Computed values

| compound | space group | case | method | remark | result |
|---|---|---|---|---|---|
| gallium in place of an ruthenium atom in amorphous Ru50Zr50 | - | mean over sites | PBEsol on r2SCAN geometries | not checked against measurements; a learned potential made the glass | substitution energy (against bulk Ga and bulk Ru) -0.67 eV |
| a-GaZnO (Ga:Zn = 1:2) | - | Zn atom (bonded to 4 O at 1.86 to 2.04 Å), defect-free, quenched sample 6 | r2SCAN | such values missed their lab check; a learned potential made the glass | quadrupole coupling C_Q of ⁶⁷Zn -23.7 MHz; field-gradient asymmetry η 0.89 |
| rearranged form of fluorinated wurtzite ZnO(10-10), with F | - | recoil ejection of F from the surface, kick along the outward normal to the F atom, which has 3 F-Zn bonds to the surface and lies 1.93 Å below the highest atom, 1.34 nm² cell at 0 K | r2SCAN+rVV10 on r2SCAN geometries | not checked against measurements | frozen-atom removal energy (to take neutral F far away with every atom frozen) 6.33 eV |
| amorphous In-Ga oxide (In:Ga = 1:2) | - | 21 O atoms (those within 4 Å of the defect) at an O vacancy with one H 4.3 Å away (charge +1; as H on metal; the missing O was bonded to 1 In and 2 Ga; the metals nearest to the vacant site are Ga at 1.9 Å, In at 2.0 Å, Ga at 2.3 Å, In at 2.9 Å and Ga at 3.5 Å) | r2SCAN | not checked against measurements; a learned potential made the glass; without the cell's charged background, about 0.2 eV higher per unit of positive charge | mean initial-state O 1s binding-energy shift (relative to the same atoms without the defect) 0.17 eV |
| a-InGaO (In:Ga = 2:1) | - | O atom (bonded to 4 In; 3.44 Å from the defect) at an O vacancy (charge 0; the missing O was bonded to 1 In and 2 Ga; nearest metals In at 1.5 Å, Ga at 1.9 Å, In at 3.2 Å, Ga at 3.2 Å and Ga at 3.4 Å) | r2SCAN | such values missed their lab check; a learned potential made the glass; includes a lasting rearrangement of the glass | quadrupole coupling C_Q of ¹⁷O 0.80 MHz; field-gradient asymmetry η 0.61 |
| HfSi2 | Cmcm | free-standing 0.55 nm thick (001) film, 3 atomic layers, 300 K, current along [100] | PBEsol on rescaled r2SCAN geometries | not checked against measurements | ballistic conductance per width 5.52 G₀/nm; ballistic conductance per cross-sectional area 0.789 ×10¹⁵ S/m²; ratio to the bulk's ballistic conductance per area 2.10; ratio to the bulk's conductivity (at the same constant relaxation time) 1.84 |
| a-InZnO (In:Zn = 1:3) | - | Zn atom (bonded to 4 O; to 5 O without the defect; 3.69 Å from the defect) at interstitial H (charge -1; as H on metal; nearest metals Zn at 1.6 Å, Zn at 1.7 Å, In at 3.0 Å, Zn at 3.0 Å and In at 3.1 Å) | HSE06 on r2SCAN geometries | such values missed their lab check; a learned potential made the glass; the structure isn't a minimum in HSE06; usually not the lowest form at this charge | quadrupole coupling C_Q of ⁶⁷Zn 32.2 MHz |
| clean monoclinic HfO2(001) surface | - | Si atom (bonded to 4 Cl, and to 2 O of the surface) of intact adsorbed SiCl4, coverage 0.95 per nm² | HSE06 ΔSCF on r2SCAN+rVV10 geometries | not checked against measurements; the surface is metastable, as it has a lower form; at best metastable, as a reacted form is lower | core-level Si 2p3/2 binding-energy shift (relative to Si bonded to 4 Cl in gaseous SiCl4) -2.16 eV |